crystal  system  functional  remark  initial mean ICOHP of intact Nb–Nb backbonds, surface Nb later bonded to 1 added O [eV]  mean ICOHP of remaining niobium–niobium back bonds after the modification at surface Nb attached to 1 added O [eV]
initially bare Nb(110), after adsorbing 4.3 O per nm²  0.92 nm² cell  r2SCAN+rVV10  from a provisional projection  -2.13  -1.99